Task: estimate the PBEsol result for interstitial F at the (131) twin boundary in C54 TiSi2 (1.37 solute atoms per nm², with a the shortest axis and c the longest) (remark: not checked against measurements).
Answer: most-stable-site segregation energy, bulk TiSi<sub>2</sub> same-site reference, negative when bound -1.05 eV